Simulation summary

When the aqueous conversion of [AsO2(C3H2O4)(OH)]²⁻ (tetrahedral, singlet, ligand bound by 1 carboxyl O) to [As(C3H2O4)(OH)5]²⁻ (octahedral, singlet, ligand bound by 1 carboxyl O) (balanced by liquid water; ligand, in any protonation state: malonate) is calculated with LC-ωPBE-D3(BJ)/SMD//B3LYP-D4 with no outer waters (remark: not checked against measurements), the ΔG°(25 °C) is 22.8 kJ mol⁻¹.
When the aqueous conversion of [Ce(C3H6NO2)(H2O)7]²⁺ (capped square antiprismatic, doublet, ligand bound by 1 amine N and 1 carboxyl O) to [Ce(C3H6NO2)(H2O)8]²⁺ (tricapped trigonal prismatic, doublet, ligand bound by 1 carboxyl O) (balanced by liquid water; ligand, in any protonation state: L-alaninate) is calculated with PBE0-D3(BJ)/SMD//B3LYP-D4 with no outer waters (remark: not checked against measurements), the ΔG°(25 °C) is 18.6 kJ mol⁻¹.
We ran ωB97M-V/SMD//B3LYP-D4 with no outer waters on the aqueous conversion of [Ce(H2PO4)3(H2O)6] (tricapped trigonal prismatic, doublet, ligand bound by 3 phosphoryl O, protonated at phosphoryl O ×6) to [Ce(H2PO4)3(H2O)5] (square antiprismatic, doublet, ligand bound by 3 phosphoryl O, protonated at phosphoryl O ×6) (balanced by liquid water; ligand, in any protonation state: phosphate) (remark: not checked against measurements) and found that its ΔG°(25 °C) is 11.9 kJ mol⁻¹.
When the aqueous conversion of [Ga(C3H4N2)3(H2O)3]³⁺ (octahedral, singlet, ligand bound by 3 ring N, protonated at ring N ×3) to [Ga(C3H4N2)3(H2O)2]³⁺ (trigonal bipyramidal, singlet, ligand bound by 3 ring N, protonated at ring N ×3) (balanced by liquid water; ligand, in any protonation state: imidazole) is calculated with r2SCAN-D4/SMD//B3LYP-D4 with no outer waters (remark: not checked against measurements), the ΔG°(25 °C) is 17.7 kJ mol⁻¹.
When the aqueous conversion of [Cu(CN)2(H2O)]⁻ (T-shaped, singlet, ligand bound by 2 C) to [Cu(CN)2(H2O)2]⁻ (seesaw, singlet, ligand bound by 2 C) (balanced by liquid water; ligand, in any protonation state: cyanide) is calculated with r2SCAN-D4/SMD//B3LYP-D4 with no outer waters (remark: not checked against measurements), the ΔG°(25 °C) is 7.2 kJ mol⁻¹.
We ran LC-ωPBE-D3(BJ)/SMD//B3LYP-D4 with no outer waters on the aqueous conversion of [Hf(C6H4O2)2(OH)(H2O)2]⁻ (pentagonal bipyramidal, singlet, ligand bound by 4 phenolic O) to [Hf(C6H4O2)2(OH)(H2O)]⁻ (octahedral, singlet, ligand bound by 4 phenolic O) (balanced by liquid water; ligand, in any protonation state: catecholate) (remark: not checked against measurements) and found that its ΔG°(25 °C) is -5.5 kJ mol⁻¹.
When the aqueous conversion of [Ti(C2O4)2(H2O)3] (pentagonal bipyramidal, singlet, ligand bound by 4 carboxyl O) to [TiO(C2HO4)2(H2O)2] (pentagonal bipyramidal, singlet, ligand bound by 4 carboxyl O, protonated at carboxyl O ×2) (balanced by liquid water; ligand, in any protonation state: oxalate) is calculated with LC-ωPBE-D3(BJ)/SMD//B3LYP-D4 with no outer waters (remark: not checked against measurements), the ΔG°(25 °C) is -1.2 kJ mol⁻¹.
We ran ωB97M-V/SMD//B3LYP-D4 with 12 explicit outer waters and a learned potential's vibrations on the aqueous conversion of [NbO(C2H4NO2)(C2H5NO2)(OH)2] (octahedral, singlet, ligand bound by 1 amine N and 2 carboxyl O, protonated at amine N) to [NbO(C2H4NO2)2(OH)(H2O)] (pentagonal bipyramidal, singlet, ligand bound by 2 amine N and 2 carboxyl O) (balanced by liquid water; ligand, in any protonation state: glycinate) (remark: not checked against measurements; unsure by about 10 kJ/mol) and found that its ΔG°(25 °C) is 13.0 kJ mol⁻¹.